DFT results

| Crystal | Space group | Case | Theory | Remark | Result |
|---|---|---|---|---|---|
| Rb₂RhF₆ | P-3m1, No. 164 | neutral Rb vacancy (V_Rb), 27-atom cell, μ_i = μ_i(pure element) | HSE06 | doubtful: it includes the strain energy of another functional's geometry | defect formation energy 6.28 eV |
| Mg₃Si₂ | P4/mbm, No. 127 | Al incorporated on the Si sublattice (Al_Si), sublattice concentration 1/16 | optPBE-vdW | - | density of states within about 0.4 eV of the Fermi level 0.279 states/eV per atom |
| CaPd₄Ga₂Al | R-3m, No. 166 | neutral Pd vacancy (V_Pd) (14-fold site), 32 atoms/cell | HSE06 | - | density of states within about 0.4 eV of the Fermi level 0.285 states/eV per atom |
| HfPdSb | Pnma, No. 62 | - | GGA-PBEsol | - | calculated band gap 0.00 eV |
| delafossite CuAlO2 | R-3m | - | r2SCAN+rVV10 | - | calculated widest gap near the Fermi level 2.256 eV; calculated gap between filled and empty levels 2.256 eV |
| 211 MAX phase Ta₂AlC | - | (11-20) face, t_film = 6.1 Å | GGA-PBEsol | doubtful | density of states within about 0.2 eV of the Fermi level 0.579 states/eV per atom |
| RbSb | P212121 | (001) surface, 12.7 Å film | TM | - | ionization energy 2.22 eV |
| YPtAg₂ | I4/mmm, No. 139 | (100) face, t_film = 6.0 Å | r²SCAN | - | density of states within about 0.2 eV of the Fermi level 0.542 states/eV per atom |